Computed values

Formula, Method, net change in energy since the start [eV]
"HfO2: polar orthorhombic HfO2 with 1 C and 1 La added, and 1 Hf and 2 O removed, in charge state +1, structure 9945d5", PBEsol, -0.31
"Si: silicon with 1 As added and 3 Si removed, in charge state −1, structure 17593b", PBEsol, -0.32
"SiO2: α-quartz with 1 B, 2 O and 1 H added, structure c85770", PBEsol, 0.37